[r2SCAN] Ag2SO2 [Fdd2]: electronic density of states near the Fermi level (within about 0.4 eV) = 0.399 states/eV per atom